Calculated properties

Q: What does HSE06-D3(BJ)//r²SCAN+rVV10 give for a neutral Se atom on As's site in clean GaAs(111)B-(2×2) surface (in-plane supercell area 1.66 nm²) (remark: r2SCAN+rVV10 missed its lab check; the dopant has lost some of that site's bonds)?
A: The segregation energy from the fifth atomic layer to an adatom's place (negative if favourable) is -0.27 eV.

Task: estimate the RPBE on r²SCAN geometries result for a Ga$_\text{Ti}$ center in Ti$_{5}$Si$_{3}$ [P6$_{3}$/mcm] (most stable of the symmetry-inequivalent sites, chemical-potential limits from the pure elements or the onset of spontaneous vacancies, other compounds neglected) (remark: not checked against measurements).
Answer: solution energy of Ga under Ti-rich conditions, relative to bulk Ga 1.71 eV and solution energy of Ga under Si-rich conditions, relative to bulk Ga 0.51 eV

Q: What does r2SCAN give for the (H$_\text{i}$–O$_\text{Se}$) defect complex in 2H-WSe$_{2}$ [P6$_{3}$/mmc] (2H polytype, at the measured lattice, charge 0, C3v symmetry, local vibrational mode: the highest of 4, mainly a stretch of O-H) (remark: a nearby empty level may soften the modes too much)?
A: The harmonic frequency ω is 3314 cm-1, the vibrational wavenumber in the harmonic approximation using a cell with 72 sites and a single k point is 3229 cm-1, the ω$_{harm}$ (defect H → D) is 2415 cm-1 and the harmonic vibrational frequency with ¹⁸O substituted for ¹⁶O at the defect O atom is 3303 cm-1.

Q: What does a collision-limit estimate on PBE0-D3(BJ) give for the gas-phase reaction Hf(OMe)3(OtBu) → Hf(OMe)3 + OtBu (remark: not checked against measurements)?
A: The maximum possible log10 k∞ at 200 °C, k∞ in s⁻¹ is -32.3, the maximum possible log10 k∞ at 300 °C, k∞ in s⁻¹ is -23.0 and the maximum possible log10 k∞ at 400 °C, k∞ in s⁻¹ is -16.5.

Task: estimate the RPBE//rev-vdW-DF2 result for the reaction Sc(Me-amd)Cp2* → Sc(cyclo[CCHCHCHCH])(Me-amd)(Cp)* + H* on Al/Sc-terminated Al3Sc(111) precovered with 6.9 CH3 per nm² (2.03 nm² cell, Me-amd: N,N'-dimethylacetamidinate).
Answer: E$_{TS}$ relative to the gas-phase reactant 3.35 eV

Task: estimate the r2SCAN result for 4H-SiC:Mn (P63mc, [Mn] = 1.3×10²¹ cm⁻³, 2.78% of Si sites) (periodically repeated neutral dopants, k site coordinated by 4 C, r2SCAN lattice constants of the pristine host, site symmetry 3m, no SOC) (remark: not checked against measurements; another form is close in energy, and other methods may prefer it).
Answer: calculated mean position of the second-lowest majority-spin-channel impurity band within the gap with respect to the valence-band top 1.54 eV, calculated E − E$_{V}$ at the bottom of the second-lowest majority-spin in-gap impurity band 1.20 eV, calculated E$_{top}$ of the second-lowest majority-spin gap impurity band, referenced to E$_{V}$ 1.67 eV, filling of the second-lowest majority-spin impurity band in the gap 8 %, on-site Mn contribution to the second-lowest majority-channel impurity band in the forbidden gap 48 % and fraction of the second-lowest majority-spin in-gap impurity band localized on the neighbors of Mn 26 %

Task: estimate the ωB97X-D3(BJ) result for the reactant complex of the gas-phase oxidative addition Rh(EtCp) + H2O → RhH(EtCp)(OH) (S = 1).
Answer: relative entropy at 298 K and 1 bar (vs. separated reactants) -120.7 J/(mol K), Hirshfeld charge of the first reactant fragment -0.17 e and fragment spin population of reactant 1 1.96

Q: What does transition-state theory on ωB97M-V//r²SCAN+rVV10 give for the reaction H2S(g) → SH* + H* (dissociative adsorption; SH goes to the Ga atom and H to the Sb atom) at two bonded surface atoms (bare Ga and bare Sb) on adsorbate-free GaSb(110) (in-plane supercell area 1.58 nm²) (remark: r2SCAN+rVV10 missed its lab check on barriers)?
A: The common logarithm of the barrier-crossing frequency per free site, in s⁻¹, from the gas at 1 Torr and 400 °C is -1.9, the common logarithm of the barrier-crossing frequency per free site, in s⁻¹, from the gas at 1 Torr and 550 °C is -1.0, the common logarithm of the barrier-crossing frequency per free site, in s⁻¹, from the gas at 1 Torr and 700 °C is -0.4, the log10 of the rate coefficient in s⁻¹ for crossing the barrier out of the adsorbed state at 400 °C is 3.8, the log10 of the rate coefficient in s⁻¹ for crossing the barrier out of the adsorbed state at 550 °C is 5.5 and the log10 of the rate coefficient in s⁻¹ for crossing the barrier out of the adsorbed state at 700 °C is 6.6.

Q: What does rev-vdW-DF2 give for the reaction SiH3Cl* → SiH3* + Cl* on Si-terminated MnP-type RhSi(011) (axes b < a < c) precovered with 4.4 PF3 per nm² (slab cell with a surface area of 1.58 nm²) (remark: not checked against measurements; an adsorbed state may be short-lived)?
A: The energy of reaction with all species adsorbed separately is -0.43 eV.

Task: estimate the r²SCAN+rVV10 result for the band of the symmetric C-H stretch of CH2 bonded to C and Ru (2 modes per cell) at the reacting site after the step O-H* + Ru(EtCp)(dmpd) → O-Ru(dmpd)* + EtCpH (dmpd = 2,4-dimethylpentadienyl) on α-cristobalite SiO$_{2}$(101) with a single-silanol density of 4.9 nm⁻² (1.6 nm² per periodic cell) (remark: such values missed their lab check in r2SCAN+rVV10; the product may have lower forms).
Answer: intensity-weighted harmonic frequency ΣI_iω_i/ΣI_i 3069 cm-1, Morse-corrected vibrational frequency 2938 cm-1 and harmonic frequency ω of the deuterated analog (D for H) 2232 cm-1

Task: estimate the DD-r²SCAN result for interstitial W in monoclinic HfO2 [P21/c] (in its lowest form at each charge) (remark: the spin is unsure; not checked against measurements).
Answer: lowest eigenvalue of the elastic dipole tensor in charge state 0 (positive for lattice expansion) 6.4 eV, middle principal value of the elastic dipole tensor P$_{ij}$ at q = 0 (positive = expands the crystal) 16.0 eV and largest principal value of the elastic dipole tensor in charge state 0 (positive for lattice expansion) 25.5 eV

Q: What does ωB97M-V//ωB97X-D3(BJ) give for the gas-phase abstraction Ti(N(CH3)2)2Cl2 + NH2 → Ti(CH3NCH2)(N(CH3)2)Cl2 + NH3 (remark: this method missed its lab check on activation energies)?
A: The enthalpic barrier at 298 K from infinitely separated reactants along the doublet reaction path is 3.4 kJ/mol.

Q: What does r²SCAN+rVV10 with HSE06 band edges + a hydrogenic model with r²SCAN's band mass give for a Gd$_\text{Mg}$ center in ordered Mg$_{0.5}$Zn$_{0.5}$Se [P$\bar{4}$m2] (ordered alloy, μ(Gd) = 0 eV, μ(Mg) = 0 eV, with μ = 0 for each pure element) (remark: the guest's 4f shell is frozen; not checked against measurements)?
A: The defect formation energy ΔH$_{D}$,q (q = 0, E$_{F}$ = E$_{V}$) is 0.61 eV.

Q: What does binary-encounter-Bethe (BEB) theory on Hartree-Fock orbitals with an ωB97M-V threshold give for gaseous Al(OEt)2 (name: diethoxoaluminium) (remark: this method missed its lab check)?
A: The peak value of the total electron ionisation cross-section Q$_{ion}$ is 16.3 Å².

Task: estimate the r²SCAN+rVV10//rev-vdW-DF2 result for MoO$_{2}$I$_{2}$ on B-precovered Mo(321) (16.2 B/nm²) (slab cell with a surface area of 1.11 nm²) (remark: the same calculation in rev-vdW-DF2 missed its lab check on clean surfaces; it may split as it lands; the search may have missed a lower arrangement of the layer; the clean surface was searched harder than the layer).
Answer: change in E$_{ads}$ with respect to the pristine surface (positive = less strongly bound) 3.91 eV

Task: estimate the r2SCAN result for Sn on In's site with added F near the interface of amorphous HfO2 on amorphous In2O3 (6.6 Å into the amorphous In2O3 from interface 1) (remark: one site in one model; the glass itself may hold the carrier; the passivant doesn't stay bonded at the defect; includes a wider rearrangement of the stack; involves a charge at which the stack's own anions bond to each other; the same calculation in HSE06 missed its lab check).
Answer: defect level (+2/0) above E$_{V}$ of a-In$_{2}$O$_{3}$ 0.91 eV

Q: What does ωB97X-D3(BJ) give for the bimolecular gas-phase exchange HfH$_{3}$I + SiH$_{4}$ → HfH$_{4}$ + SiH$_{3}$I?
A: The entropy of reaction at 298 K and 1 bar is -1.1 J/(mol K) and the ΣZPE(products) − ΣZPE(reactants) is -3.4 kJ/mol.

Task: estimate the r²SCAN+rVV10 result for a (0001)-cut slab of B4 (wurtzite, P63mc) ZnO with 6 cationic layers and vacuum on both sides (2×2 in-plane supercell, A = 36 Å², 1 NH$_{2}$⁻ added to the positive termination and an equal number of H⁺ to the negative one) (remark: not checked against measurements; includes the effect of the field from its faces' net charge).
Answer: excess stress per surface in the direction of the 6.46 Å cell edge (positive values tensile) -3.32 N/m, surface excess stress per side of the slab, at right angles to the 6.46 Å cell axis (negative if compressive) -4.08 N/m and magnitude of the shear component of the excess stress per face along the 6.46 Å axis 0.00 N/m

Q: What does RPBE//rev-vdW-DF2 give for the reaction CC(O)CHC(CF2)O* → CCCHC(CF2)O* + O* on Al/Cu-terminated θ-CuAl2(101)?
A: The E$_{TS}$ − E$_{IS}$, with the adsorbed reactant as initial state is 0.67 eV.

Task: estimate the rev-vdW-DF2 result for substitutional Co on the Cu site at the coincidence-site-lattice interface between Al-terminated θ-CuAl$_{2}$(001) and bilayer graphene (one solute in every 1.08 nm², 3:20 surface cells coincident, 15° twist, graphene lattice strained by 3.5% and -0.4%) (remark: not checked against measurements; an idealized interface, with no sites tried inside the graphene).
Answer: min E$_{seg}$ vs. substitutional solute in bulk CuAl$_{2}$ (E$_{seg}$ < 0: segregation favored) -0.10 eV

Q: What does r2SCAN give for the (Hf$_\text{Si}$–Ge$_\text{Si}$) defect complex in beta-Si$_{3}$N$_{4}$ (net magnetization 1 μB (q = -1), 0 μB (q = -2), metastable geometry for q = -2) (remark: one charge is never the lowest (negative U); such values missed their lab check)?
A: The relaxation energy in charge state -1, from the equilibrium geometry of charge state -2 is 1.54 eV, the Huang–Rhys factor S for relaxation in charge state -1 from the geometry of charge state -2 is 30, the effective vibrational energy ħΩ of the charge -1 state along the -1/-2 configuration coordinate is 47 meV, the relaxation energy in charge state -2, from the equilibrium geometry of charge state -1 is 1.12 eV, the Huang–Rhys factor S for relaxation in charge state -2 from the geometry of charge state -1 is 20 and the effective vibrational energy ħΩ of the charge -2 state along the -1/-2 configuration coordinate is 50 meV.

Task: estimate the r²SCAN+rVV10//rev-vdW-DF2 result for Pt(CH3)3Cp adsorbed on Si-terminated PtSi(011) (axes b < a < c) precovered with 17.7 Pt per nm² (slab cell with a surface area of 1.58 nm²) (remark: the same calculation in rev-vdW-DF2 missed its lab check on clean surfaces; it binds differently on the clean surface).
Answer: change in E$_{ads}$ with respect to the pristine surface (positive = less strongly bound) -1.12 eV

Task: estimate the HSE06 result for a Re$_\text{Al}$ center in rhombohedral LaAlO$_{3}$ (remark: spin-orbit coupling matters here, and is left out; less sure for a partly filled d or f shell; r2SCAN misplaces the host's 4f levels; the host's gap may be too narrow).
Answer: trap level E$_{t}$ − E$_{v}$ (3+/4+) 1.33 eV, trap depth E$_{c}$ − E$_{t}$ (3+/4+) 4.15 eV, trap level E$_{t}$ − E$_{v}$ (2+/3+) 1.84 eV, trap depth E$_{c}$ − E$_{t}$ (2+/3+) 3.64 eV, trap level E$_{t}$ − E$_{v}$ (1+/2+) 2.33 eV and trap depth E$_{c}$ − E$_{t}$ (1+/2+) 3.15 eV

Q: What does binary-encounter-Bethe (BEB) theory on G0W0 levels//ωB97X-D3(BJ) give for gaseous TaO2I (name: iododioxotantalum) (remark: not checked against measurements)?
A: The electron-impact total ionization cross section (TICS) at 12 eV is 0.599 Å², the electron-impact total ionization cross section (TICS) at 15 eV is 2.61 Å², the electron-impact total ionization cross section (TICS) at 20 eV is 5.67 Å², the electron-impact total ionization cross section (TICS) at 30 eV is 9.46 Å², the electron-impact total ionization cross section (TICS) at 50 eV is 12.3 Å² and the electron-impact total ionization cross section (TICS) at 70 eV is 12.9 Å².

Q: What does PBEsol give for the band of the Mo-O stretch of O bonded to La and Mo (one mode per cell) at the reacting site after the step O-H* + MoO2Cl2 → O-MoO2Cl* + HCl on hydroxylated (0001) surface of hexagonal La$_{2}$O$_{3}$ with 10.0 OH groups per square nanometer (1.2 nm² per periodic cell) (remark: such values missed their lab check in r2SCAN+rVV10; one of several forms of this termination; the product may have lower forms)?
A: The harmonic frequency ω is 867 cm-1.

Task: estimate the B3LYP-D4/C-PCM with 12 explicit outer waters result for [Ru(C$_{5}$H$_{7}$O$_{2}$)$_{2}$(H$_{2}$O)$_{2}$]+ in water (octahedral, doublet, ligand bound by 4 carbonyl O; ligand, in any protonation state: acetylacetonate).
Answer: average bond distance between Ru and the ligand's carbonyl O 2.007 Å, Ru–water bond distance (avg.) 2.077 Å, n$_{HB}$ donated to outer-shell waters 4 and number of hydrogen bonds accepted from outer-sphere water molecules 5

Task: estimate the r²SCAN+rVV10 result for the reaction TiCl3* → TiCl2* + Cl* (further dissociation; following TiCl4 → TiCl3* + Cl*; the grafted Ti is bonded to seven Co of the surface) on Co(0001) surface, no adsorbates or surface termination groups (in-plane supercell area 0.84 nm²) (remark: not checked against measurements).
Answer: reaction energy 0.35 eV and reaction energy for forming the product at the most favourable site found 0.15 eV

Task: estimate the HISS result for an Ag$_\text{C}$ center in C [Fd$\bar{3}$m] (M$_{tot}$ = 2 μ_B at q = +1, M$_{tot}$ = 3 μ_B at q = 0) (remark: the spin is unsure; such values missed their lab check).
Answer: photoluminescence linewidth at 0 K for recombination of a conduction-band electron with the defect in charge state +1 0.17 eV and emission linewidth at 0 K for hole capture by the 0 charge state 0.19 eV

Task: estimate the LDA result for a bilayer of GaSe-type GaInSe2 (Se-In-Ga-Se from the bottom) on GaSe-type GaInSe2 (Se-Ga-In-Se from the bottom) midway between AbbA BaaB and AbbA CbbC stacking (sites lettered from the bottom, anions in capitals) (remark: not checked against measurements).
Answer: energy vs. the AbbA BaaB stacking 16.29 meV per unit cell and spacing of the atomic planes bounding the van der Waals gap 3.100 Å

Q: What does r²SCAN+rVV10 give for ZrSSe/PtSe$_{2}$ heterobilayer (top/bottom) in AbC/AcB stacking, upper layer Se-Zr-S bottom to top (atomic planes listed from the bottom, A/B/C for anions, layers strained to share one in-plane unit cell) (remark: not checked against measurements)?
A: The VBM energy at 0.24 of the way from Γ to K, with the vacuum level above the slab set to zero is -5.773 eV, the fraction of the VBM state localized on layer 1 from the bottom is 83 %, the fraction of the VBM state localized on layer 2 from the bottom is 17 %, the energy of the conduction band bottom at M with the top-side vacuum level set to zero is -5.180 eV, the layer-resolved CBM weight (layer 1, numbered bottom to top) is 1 % and the layer-resolved CBM weight (layer 2, numbered bottom to top) is 99 %.

Q: What does LAK on r²SCAN geometries give for the O atom (of those within 4 Å) whose 1s level changes most at an O vacancy (charge +2) in amorphous Ga2O3 (remark: such values missed their lab check; a learned potential made the glass; some sites aren't minima in HSE06; some sites include a lasting rearrangement of the glass)?
A: The average magnitude of C_Q = e²qQ/h for ¹⁷O across 39 sites is 5.28 MHz, the smallest absolute ¹⁷O NQCC (C_Q) of 39 oxygen sites is 3.38 MHz, the max abs(C_Q) of ¹⁷O over 39 sites is 7.37 MHz, the 1σ spread in the magnitude of C_Q(¹⁷O) across 39 sites is 1.03 MHz, the mean absolute value of C_Q(O-17) over the 34 sites bonded to 3 Ga is 5.43 MHz and the mean absolute value of C_Q(O-17) over the 3 sites bonded to 4 Ga is 3.74 MHz.

Task: estimate the r2SCAN result for a Ga atom (bonded to 5 O; to 4 O without the defect; 3.93 Å from the defect) at an O vacancy holding two H (charge 0; as two H on metals; the missing O was bonded to 3 In and 1 Ga; nearest metals In at 2.1 Å, Ga at 2.2 Å, In at 2.4 Å, In at 2.4 Å and Ga at 3.7 Å) in a-InGaZnO (In:Ga:Zn = 3:2:1) (remark: not checked against measurements; a learned potential made the glass; with the core hole its sign may differ).
Answer: Ga 1s BE shift (initial state only) vs. mean Ga BE of the defect-free film -0.40 eV and initial-state contribution to the Ga 1s binding energy shift, referenced to the same atom with no defect present -0.22 eV